{"compound": "I atom loss from gas-phase SiHClBrI⁻ to give SiHClBr⁻", "method": "ωB97M-V//ωB97X-D3(BJ)", "remark": "not checked against measurements", "dissociation energy at 0 K [eV]": 1.62}
{"compound": "gas-phase dissociation Rh(C5Me5)(CO)2⁺ → Rh(CO)2 + C5Me5⁺", "method": "ωB97M-V//ωB97X-D3(BJ)", "remark": "not checked against measurements", "dissociation energy at 0 K [eV]": 3.98}
{"compound": "gas-phase dissociation SiEt(OMe)2⁻ → SiEt(OMe)⁻ + OCH3", "method": "ωB97M-V//ωB97X-D3(BJ)", "remark": "not checked against measurements", "dissociation energy at 0 K [eV]": 4.37}
{"compound": "the gas-phase dissociation n-Si4H10⁻ → Si2H5⁻ + Si2H5", "system": "parent molecule: tetrasilane", "method": "ωB97M-V//ωB97X-D3(BJ)", "remark": "not checked against measurements", "dissociation energy at 0 K [eV]": 1.41}
{"compound": "gas-phase dissociation RhCp(thf)⁺ → RhCp + THF⁺", "system": "thf: tetrahydrofuran", "method": "ωB97M-V//ωB97X-D3(BJ)", "remark": "not checked against measurements", "dissociation energy at 0 K [eV]": 4.42}
{"compound": "breakup of the free Ti(OH)3⁻ ion into separated Ti(OH)2 and OH⁻ fragments", "method": "ωB97M-V//ωB97X-D3(BJ)", "remark": "not checked against measurements", "dissociation energy at 0 K [eV]": 3.53}
{"compound": "gas-phase fragmentation of Si2HCl5⁺ to Cl⁺ and neutral SiHCl2SiCl2", "system": "parent molecule: pentachlorodisilane", "method": "ωB97M-V//ωB97X-D3(BJ)", "remark": "not checked against measurements", "dissociation energy at 0 K [eV]": 7.92}
{"compound": "gas-phase dissociation NbF4(NHMe)⁻ → NbF4⁻ + NHMe", "method": "ωB97M-V//ωB97X-D3(BJ)", "remark": "not checked against measurements", "dissociation energy at 0 K [eV]": 3.26}
{"compound": "gas-phase dissociation InEt(hmds)⁺ → In(hmds) + C2H5⁺", "system": "hmds: bis(trimethylsilyl)amido", "method": "ωB97M-V//ωB97X-D3(BJ)", "remark": "not checked against measurements", "dissociation energy at 0 K [eV]": 2.94}
{"compound": "gas-phase dissociation AlMe3(C2H4)⁺ → AlMe3 + C2H4⁺", "method": "ωB97M-V//ωB97X-D3(BJ)", "remark": "not checked against measurements", "dissociation energy at 0 K [eV]": 2.20}
{"compound": "the gas-phase dissociation SnMe(SiH3)⁻ → SnMe + SiH3⁻", "method": "ωB97M-V//ωB97X-D3(BJ)", "remark": "not checked against measurements", "dissociation energy at 0 K [eV]": 2.10}
{"compound": "gas-phase elimination of an atomic fluorine anion from AlF2Cl⁻ to leave AlFCl", "method": "ωB97M-V//ωB97X-D3(BJ)", "remark": "not checked against measurements", "dissociation energy at 0 K [eV]": 4.28}
{"compound": "the gas-phase dissociation GeMe3(SMe)⁺ → GeMe2(SMe) + CH3⁺", "method": "ωB97M-V//ωB97X-D3(BJ)", "remark": "not checked against measurements", "dissociation energy at 0 K [eV]": 4.89}
{"compound": "the gas-phase dissociation W(vinyl)Cl5⁺ (rearranged) → W(vinyl)Cl4 + Cl⁺", "method": "ωB97M-V//ωB97X-D3(BJ)", "remark": "not checked against measurements", "dissociation energy at 0 K [eV]": 7.44}
{"compound": "the gas-phase dissociation IrH(CO)3⁺ → Ir(CO)3 + H⁺", "method": "ωB97M-V//ωB97X-D3(BJ)", "remark": "not checked against measurements", "dissociation energy at 0 K [eV]": 8.52}
{"compound": "gas-phase dissociation CF2=CFCH=CH2⁻ → CH2CHCCF2 + F⁻", "system": "parent molecule: 1,1,2-trifluoro-1,3-butadiene", "method": "ωB97M-V//ωB97X-D3(BJ)", "remark": "not checked against measurements", "dissociation energy at 0 K [eV]": 1.53}
{"compound": "dissociation of AlH2(SiH3)⁺ into AlH2⁺ and SiH3 in the gas phase", "method": "ωB97M-V//ωB97X-D3(BJ)", "remark": "not checked against measurements", "dissociation energy at 0 K [eV]": 1.06}
{"compound": "removal of one neutral OH fragment from the free VO2(OH)⁻ ion to leave VO2⁻", "method": "ωB97M-V//ωB97X-D3(BJ)", "remark": "not checked against measurements; unsure, as CCSD(T) disagrees", "dissociation energy at 0 K [eV]": 5.13}
{"compound": "gas-phase dissociation TeCl(NMe2)⁻ → Te(NMe2) + Cl⁻", "method": "ωB97M-V//ωB97X-D3(BJ)", "remark": "not checked against measurements", "dissociation energy at 0 K [eV]": 0.67}
{"compound": "removal of one neutral PF3 fragment from the free W(PF3)3⁻ ion to leave W(PF3)2⁻", "method": "ωB97M-V//ωB97X-D3(BJ)", "remark": "not checked against measurements", "dissociation energy at 0 K [eV]": 2.96}
{"compound": "the gas-phase dissociation FeBr(CO)2⁻ → Fe(CO)2⁻ + Br", "method": "ωB97M-V//ωB97X-D3(BJ)", "remark": "not checked against measurements; unsure, as CCSD(T) disagrees; spin-contaminated; a ground state's spin is unsure", "dissociation energy at 0 K [eV]": 4.65}
{"compound": "gas-phase dissociation SnMe(NH2)2⁻ → Sn(NH2)2 + CH3⁻", "method": "ωB97M-V//ωB97X-D3(BJ)", "remark": "not checked against measurements", "dissociation energy at 0 K [eV]": 2.61}
{"compound": "gas-phase dissociation NbCl4(SMe)⁻ → NbCl3(SMe) + Cl⁻", "method": "ωB97M-V//ωB97X-D3(BJ)", "remark": "not checked against measurements", "dissociation energy at 0 K [eV]": 2.46}
{"compound": "gas-phase dissociation NiCl2(NHMe2)⁺ (in loosely held pieces) → NiCl2 + HNMe2⁺", "method": "ωB97M-V//ωB97X-D3(BJ)", "remark": "not checked against measurements; a ground state's spin is unsure", "dissociation energy at 0 K [eV]": 0.26}
{"compound": "the gas-phase dissociation NH2Cl⁻ (in loosely held pieces) → NH2 + Cl⁻", "method": "ωB97M-V//ωB97X-D3(BJ)", "remark": "not checked against measurements", "dissociation energy at 0 K [eV]": 0.45}
{"compound": "gas-phase dissociation GeCl3(NEt2)⁻ → GeCl3 + NEt2⁻", "method": "ωB97M-V//ωB97X-D3(BJ)", "remark": "not checked against measurements", "dissociation energy at 0 K [eV]": 3.77}
{"compound": "dissociation of Co(OH)⁻ into Co⁻ and OH in the gas phase", "method": "ωB97M-V//ωB97X-D3(BJ)", "remark": "not checked against measurements", "dissociation energy at 0 K [eV]": 3.84}
{"compound": "gas-phase elimination of an atomic hydrogen anion from GeH2I2⁻ to leave GeHI2", "method": "ωB97M-V//ωB97X-D3(BJ)", "remark": "not checked against measurements", "dissociation energy at 0 K [eV]": 4.04}
{"compound": "gas-phase dissociation Mo(MeCp)(CO)(NO)⁻ → Mo(MeCp)(CO)⁻ + NO", "method": "ωB97M-V//ωB97X-D3(BJ)", "remark": "not checked against measurements; a ground state's spin is unsure", "dissociation energy at 0 K [eV]": 3.83}
{"compound": "the gas-phase dissociation Cu(acac)(OH2)⁺ → Cu(OH2)⁺ + acac", "system": "acac: acetylacetonato", "method": "ωB97M-V//ωB97X-D3(BJ)", "remark": "not checked against measurements; the double hybrid and the other functionals disagree; a structure keeps a stray imaginary mode", "dissociation energy at 0 K [eV]": 3.28}
{"compound": "gas-phase F-loss channel [CH3CHF]⁺ → [CH3CH]⁺ (isomerized) + F", "system": "parent molecule: 1-fluoroethyl radical", "method": "ωB97M-V//ωB97X-D3(BJ)", "remark": "not checked against measurements", "dissociation energy at 0 K [eV]": 4.66}
{"compound": "gas-phase dissociation BH2(OMe)⁺ → BH2⁺ + OCH3", "method": "ωB97M-V//ωB97X-D3(BJ)", "remark": "not checked against measurements", "dissociation energy at 0 K [eV]": 3.88}